| Compound | Space group | System | Functional | Remark | Result |
|---|---|---|---|---|---|
| gas-phase reaction Mo(CO)5(NMe3) → Mo(CO)4(NMe3) + CO | - | - | a collision-limit estimate on CCSD(T)//PBE0-D3(BJ) | not checked against measurements | upper limit of log10 k∞ (k∞ in s⁻¹) at 200 °C 2.6 |
| α-CaF₂ | - | substitutional Rh impurity at the Ca site | r2SCAN with HSE06 band edges | less sure for a partly filled d or f shell; a charge may not be stable; an unsure finite-size correction; the host's gap may be too narrow | (3-/5-) charge transition level above the VBM 9.39 eV; (3-/5-) charge transition level below the CBM 0.06 eV |
| clean Ge(001)-2×1 | - | band of the Ge-H stretch of GeH bonded to three Ge (one mode per cell) at the reacting site after the step GeH4(g) → GeH3* + H* (at the two atoms of one dimer (bare Ge and bare Ge)), 2.6 nm² cell | rev-vdW-DF2 | the product may have lower forms | harmonic frequency ω 1939 1/cm |
| wurtzite BeO | P63mc | Ga on Be's site, charge -1, no free-carrier scattering, 1e20 defects/cm³ | r2SCAN + T-matrix and Boltzmann transport | this method missed its lab check on dopants that give free carriers | mean phonon-defect scattering rate τ⁻¹ at 3 THz from the mass perturbation V_M alone 3.8 ns⁻¹; mean phonon-defect scattering rate τ⁻¹ at 4 THz from the mass perturbation V_M alone 22 ns⁻¹; mean phonon-defect scattering rate τ⁻¹ at 6 THz from the mass perturbation V_M alone 390 ns⁻¹; mean phonon-defect scattering rate τ⁻¹ at 8 THz from the mass perturbation V_M alone 100 ns⁻¹; mean phonon-defect scattering rate τ⁻¹ at 12 THz from the mass perturbation V_M alone 51 ns⁻¹; mean phonon-defect scattering rate τ⁻¹ at 16 THz from the mass perturbation V_M alone 64 ns⁻¹ |
| cubic Al₂Sc | Fd-3m | unsupported nanowire of diameter 0.62 nm with its axis along [110], made, 9 atoms per repeat, as Al6Sc3 | r²SCAN | this method missed its lab check on elements' work functions; magnetic here, unlike the bulk, perhaps spuriously; counted from a Fermi level inside its gap | Φ 3.52 eV |
| cubic GaP | - | substitutional As impurity at the Ga site, net spin 1 μB at charge +1 and 0 μB at charge 0 | HISS | such values missed their lab check | FWHM at 0 K of the luminescence from electron capture by a centre of charge +1 0.19 eV; free-to-bound emission linewidth at 0 K (hole capture in charge state 0) 0.18 eV |
| interstitial chlorine just below the aluminum-terminated (100) surface of NiAl | - | 1.5 Cl atoms/nm², most stable site 2.15 to 4.3 Å deep | r2SCAN+rVV10 on rescaled rev-vdW-DF2 geometries | the same calculation in rev-vdW-DF2 missed its lab check on pure metals; the clean slab may be magnetic; a host atom moved far off its site; metastable, as a structure with a displaced host atom lies over 1 eV lower | Cl absorption energy relative to gas-phase HCl − ½ H₂ (negative = exothermic) 6.02 eV |
| amorphous In-Ga-Zn-O (In:Ga:Zn = 1:3:6) | - | O atom (bonded to 1 In and 3 Zn; 3.81 Å from the defect) at interstitial H (charge -1; as a hydroxyl; nearest metals Zn at 2.6 Å, Zn at 2.6 Å, Zn at 2.6 Å, Ga at 2.7 Å and Zn at 2.7 Å) | r²SCAN | such values missed their lab check; a learned potential made the glass; metals trap two of the electrons, and in HSE06 such forms are almost never as stable as charge +1; includes a lasting rearrangement of the glass; the sign means little, as η is near 1 | ¹⁷O quadrupolar coupling constant C_Q -1.46 MHz; η (EFG) 0.98 |
| glassy HfF₄ | - | ligand transfer F* + AlH(CH3)2 → H* + AlF(CH3)2, which hands H to a top Hf atom (originally bonded to 6 F), 1.39 nm² cell | HSE06-D3(BJ)//r2SCAN+rVV10 | r2SCAN+rVV10 missed its lab check on barriers; a lower path may exist; one site of one small amorphous model; the barrier may be largely the molecule's release from another site | activation barrier relative to the adsorbed state 1.12 eV; ΔE_TS (relative to the separated reactants) -0.76 eV; reverse activation energy from the adsorbed products 0.67 eV; maximum energy climb along the path through desorption, from any state to a later one 2.25 eV |
| gas-phase conversion of Ta(OH)₂I₃ to Ta(OH)₃I₂ via protonolysis by H₂O with release of HI | - | - | transition-state theory with Eckart tunneling on PBE0-D3(BJ)//ωB97X-D3(BJ) | the same calculation in ωB97M-V missed its lab check on rates; overstated, as the saddle lies below the reactants | log₁₀ of the rate coefficient in cm³ molecule⁻¹ s⁻¹ at 100 °C in the high-pressure limit -13.0; log₁₀ of the rate coefficient in cm³ molecule⁻¹ s⁻¹ at 200 °C in the high-pressure limit -13.2; log₁₀ of the rate coefficient in cm³ molecule⁻¹ s⁻¹ at 300 °C in the high-pressure limit -13.4; log₁₀ of the rate coefficient in cm³ molecule⁻¹ s⁻¹ at 400 °C in the high-pressure limit -13.5 |
| gaseous SbMe2(OiPr) | - | name: isopropoxodimethylantimony | ωB97M-V without VV10//ωB97X-D3(BJ) | - | total dipole moment 0.99 D |
| interstitial Cu near the interface of amorphous HfO2 on amorphous In3GaZn2O8 | - | 0.5 Å into the amorphous In3GaZn2O8 from interface 2, bonded to 4 O + 1 Zn at charge +3, bonded to 2 O + 1 Zn at charge +1, Fermi level at the VBM of amorphous In3GaZn2O8, against fcc Cu | HSE06 | one site in one model; includes a wider rearrangement of the stack; not converged with the cell's size; a hybrid's energy for a metal is a doubtful reference; not checked against measurements | defect formation energy in charge state +3 -4.06 eV |
| amorphous In-Ga-Zn-O (In:Ga:Zn = 10:1:1) | - | O atom (bonded to 3 In; 3.05 Å from the defect) at interstitial H (charge +1; as a hydroxyl; nearest metals Zn at 2.5 Å, In at 2.8 Å, In at 2.9 Å, In at 3.0 Å and In at 3.0 Å) | r²SCAN | not checked against measurements; a learned potential made the glass; the structure isn't a minimum in HSE06; includes a lasting rearrangement of the glass; without the cell's charged background, about 0.2 eV higher per unit of positive charge; with the core hole its sign may differ | initial-state O 1s binding energy relative to the average for oxygen in the defect-free film -0.01 eV; initial-state ΔBE(O 1s) vs. the same atom without the defect 0.11 eV |
| pristine (10-10) face of AlN | - | ordered monolayer of the amine C18H39N (R-NH2 → RNH2*, R = octadecyl) | r2SCAN+rVV10 on rev-vdW-DF2 geometries | not checked against measurements; a small difference, which magnifies errors; at one density or more, protons moved, so the layer isn't quite the equation's product | differential reaction energy per molecule from 2.59 to 3.24 molecules/nm² (negative = favorable) -3.9 eV; differential reaction energy per molecule from 3.24 to 4.32 molecules/nm² (negative = favorable) -4.1 eV |
| cubic BAs | F-43m | Pd on B's site | r²SCAN | - | Bader charge on Pd for defect charge state q = +1 -0.23 e; Bader charge on Pd for defect charge state q = 0 -0.31 e; Bader charge on Pd for defect charge state q = -1 -0.40 e |
| hexagonal TaB₂ | P6/mmm | Hf diffusion by exchange with a vacancy, on Ta's site, paired with a vacancy of Ta | optB86b-vdW on r2SCAN geometries | not checked against measurements | impurity–vacancy binding energy (positive if attractive) 0.00 eV |
| wurtzite-type ZnO with cadmium substituted on 25% of the cation sites | - | (0001) film at +1% biaxial strain, one quasi-random Zn36Cd12O48 cell, lowest unconstrained path found for polarization reversal in 48 formula units | LDA | not checked against measurements | polarisation switching barrier 54.4 meV per formula unit |
| cubic Y2O3 | Ia-3 | Si on Y's site next to interstitial O, charge -1, C1 symmetry, local vibrational mode: the highest of 5 found about its light atoms, mainly a stretch of Si-O | PBEsol at r2SCAN's lattice | its lab check passed, but had no case like this | harmonic frequency ω 904 1/cm |
| reaction Ir(C2H4)2Cp(g) + 5/2 CH3OH(g) → Ir(s) + 9/2 C2H4(g) + 5/2 HCHO(g) | - | - | optB88-vdW//rev-vdW-DF2 | this method missed its lab check, putting depositions too far uphill | reaction energy (electronic) 2.45 eV; ΔG_rxn (200 °C, each gas at 1 bar) -0.66 eV; ΔG_rxn (300 °C, each gas at 1 bar) -1.21 eV; ΔG_rxn (400 °C, each gas at 1 bar) -1.76 eV |
| freestanding (100)-oriented Hf₀.₅Zr₀.₅O₂ thin film 6 cation layers thick, cut from the ferroelectric orthorhombic Pca2_1 phase | - | polar axis c, Hf and Zr in alternate planes, 1×2 cell, bare, doped with 1 Ca for Hf and 1 O vacancy per 51 Å² cell, dopants in the second cation layer at the face with the lower vacuum level before doping | LDA on r2SCAN+rVV10 geometries | not checked against measurements; includes a move of the O vacancy to the surface | doping energy per Ca atom, rock-salt CaO source and m-HfO₂ sink 0.287 eV per Ca; vacuum-level offset relative to its undoped value (high-E_vac face minus low-E_vac face, labelled prior to doping) 0.12 eV |
| free-standing GeO₂(110) thin film (rutile, P42/mnm, 8 cation layers) | - | bare | one-shot HSE06 on r2SCAN+rVV10 orbitals and geometries | this method missed its lab check; the k-mesh can miss a band edge | mean bulk-based ionization potential (IP) of the top and bottom surfaces 9.37 eV |
| clean NiSi(010) (Pnma setting, b the shortest axis) | - | F atom (in F2S; bonded to S; F-S 1.63 Å) of reacted SF4 (split into F2S (on Ni) and 2 × F (on Si)), coverage 0.89 per nm² | r2SCAN+rVV10 | the thin slab distorts; the surface is metastable, as it has a lower form; other products may be lower | z − z(top heavy atom of the adsorbate-free surface) 3.1 angstrom |
| bare (110)-oriented tantalum surface | - | Ru atom (in ORu; bonded to O, and to 2 Ta of the surface) of reacted RuO4 (split into ORu (on Ta) and 3 × O (on Ta)), coverage 0.81 per nm² | r2SCAN ΔSCF on r2SCAN+rVV10 geometries | not checked against measurements; other products may be lower; less sure for a transition metal in a compound | shift in Ru 3d5/2 core ionisation energy (binding energy plus adsorbate-free surface work function) relative to ruthenium attached to 4 O in RuO₄ gas -11.74 eV; ruthenium 3d5/2 chemical shift (initial-state part, relative to ruthenium bonded to 4 O in RuO₄ vapour, after adding the work function of the surface without adsorbates) -7.54 eV; final-state (FS) term of the Ru 3d5/2 CLS (ref. Ru bound to 4 O in RuO₄ gas, adsorbate-free surface WF added) -4.20 eV |
| the aqueous oxidation of the Si-Ge bond of SiH3-GeH3 (a cluster model of SiGe) by ClO⁻ | - | 3 further explicit waters, etchant at 1 mol/L, an alternative to the lowest path found, multistep oxidation | ωB97M-V/SMD//B3LYP-D4 | this method missed its lab check; the vibrations don't confirm a saddle; only the oxidant's O transfer was searched, and its Cl transfer may be much faster; ωB97M-V's barriers for Ge and SiGe are far above those from measured etch rates | maximum Gibbs energy rise from the reactants or any minimum to a later transition state at 25 °C 62.6 kJ/mol |